{"formula": "an O vacancy near the interface of monoclinic HfO2(001) on amorphous SiO2", "case": "0.6 Å into the amorphous SiO2 from interface 2, at a site bonded to 1 Hf + 1 Si, Fermi level at the VBM of monoclinic HfO2, against O2 molecules", "xc": "DFT (r2SCAN)", "remark": "one site in one model; not checked against measurements", "formation energy, charge state +1 [eV]": 3.30, "formation energy, charge state 0 [eV]": 5.72, "formation energy, charge state -1 [eV]": 10.18, "formation energy, charge state -2 [eV]": 15.19}
{"formula": "thermal atomic layer deposition of Mo₃Si from MoBr₄ followed by Si₂H₆ on the Si-terminated Mo₃Si(110) surface", "case": "doses: 10 Pa for 2 s then 100 Pa for 10 s, with 5 s purges", "xc": "a mean-field microkinetic model on optB88-vdW//rev-vdW-DF2 (worse than guessing on published processes)", "remark": "this model missed its lab check; growth from the precursor alone may be false; some by-products' volatility is assumed; self-limited growth, off the film's composition; the amount may depend on the film's assumed reach", "net Mo growth per cycle at 200 °C [atoms/nm²]": 10, "net Si growth per cycle at 200 °C [atoms/nm²]": 21, "net Mo growth per cycle at 300 °C [atoms/nm²]": 20, "net Si growth per cycle at 300 °C [atoms/nm²]": 39, "net Mo growth per cycle at 400 °C [atoms/nm²]": 20, "net Si growth per cycle at 400 °C [atoms/nm²]": 40}
{"formula": "atomic O on the bare surface of amorphous Al₂O₃", "case": "coverage 0.90 per nm²", "xc": "RPBE-D3//r2SCAN+rVV10", "remark": "not checked against measurements; one small patch, and a learned potential made the glass", "adsorption energy, negative when adsorption is favourable [eV]": -2.27, "adsorption energy relative to ½ O₂ [eV]": 0.63}
{"formula": "clean Ru(0001) surface", "case": "bis(cyclopentadienyl)cobalt adsorbed, 1.01 nm² cell", "xc": "transition-state theory on r2SCAN+rVV10", "Arrhenius parameter E_a of molecular desorption at 250 °C [eV]": 1.88, "log10 of the prefactor of molecular desorption in s⁻¹ at 250 °C": 16.9, "base-10 logarithm of the rate constant for desorption of the intact molecule in s⁻¹ at 150 °C": -5.5, "base-10 logarithm of the rate constant for desorption of the intact molecule in s⁻¹ at 250 °C": -1.2, "base-10 logarithm of the rate constant for desorption of the intact molecule in s⁻¹ at 350 °C": 1.7, "base-10 logarithm of the rate constant for desorption of the intact molecule in s⁻¹ at 450 °C": 3.7}
{"formula": "TiSi₂", "sg": "Fddd", "case": "Si interstitial (Siᵢ), in an open site, not as a dumbbell, lowest such form found, with a the shortest axis and c the longest", "xc": "DFT (r2SCAN)", "point-defect relaxation volume from a 96-site supercell calculation [Å³]": 18.6, "Q_Bader(Si_i) [e]": -0.79}
{"formula": "hexafluoroacetylacetone (enol) adsorbed on amorphous SiO2 with 4.1 OH per nm²", "case": "coverage 0.69 per nm², intact", "xc": "r2SCAN+rVV10", "remark": "one small patch, and a learned potential made the glass; the surface is metastable, as it has a lower form", "deformation energy of the substrate [eV]": 0.09, "energy cost of distorting the adsorbate from its free geometry to its adsorbed geometry [eV]": 0.03, "adsorbate-surface interaction energy E_int at the adsorbed geometry [eV]": -1.04, "E_c^nl contribution to E_ads [eV]": -0.43}
{"formula": "amorphous InGaZnO_x (In/Ga/Zn molar ratio 5/1/3)", "case": "O atom (bonded to 1 Ga and 2 Zn at 1.84 to 1.98 Å), defect-free, quenched sample 4", "xc": "HSE06 on r2SCAN geometries", "remark": "such values missed their lab check; a learned potential made the glass", "¹⁷O QCC (C_Q) [MHz]": 4.65}
{"formula": "amorphous In-Zn-O with In:Zn = 1:5", "case": "O atom (bonded to 4 Zn; 3.28 Å from the defect) at an O vacancy holding one H (charge +1; as H on metal; the missing O was bonded to 4 Zn; nearest metals Zn at 1.9 Å, Zn at 2.0 Å, Zn at 2.0 Å, Zn at 2.8 Å and Zn at 3.1 Å)", "xc": "DFT (r2SCAN)", "remark": "not checked against measurements; a learned potential made the glass; without the cell's charged background, about 0.2 eV higher per unit of positive charge; with the core hole its sign may differ", "O 1s XPS binding energy shift (initial-state approximation) referenced to the mean of all O sites in the defect-free film [eV]": 0.42, "O 1s binding energy shift in the initial-state approximation, relative to the same atom without the defect [eV]": 0.09}